DFT results

## Ru₂CrV [P4/mmm]
PBEsol results
remark: doubtful: the cell and its end members may not have kept one structure
energy of mixing from VRu and CrRu in the Pm-3m structure: -25.76 meV/atom